DFT results

β-Si3N4(0001) with 6.0 NH2 and 6.0 NH per nm², band of the less bonded N-H stretch of hydrogen-bonded NH2 bonded to Mo and Si (one mode per cell) at the reacting site after the step Mo(CO)6 → Mo(CO)5* + CO, 1.5 nm² cell / r2SCAN+rVV10 (remark: such values missed their lab check in r2SCAN+rVV10; the product may have lower forms; rough for a hydrogen-bonded group) / anharmonicity-corrected wavenumber (Morse model): 3283 cm^-1